Simulation summary

Within r2SCAN+SOC, Ga6PNAs3Sb [Pm, #6] (remark: doubtful: it includes the strain energy of another functional's geometry) is found to have a formation energy referenced to the Pmm2 phases of Ga6P2As3Sb and Ga6N2As3Sb of 14.11 meV/atom.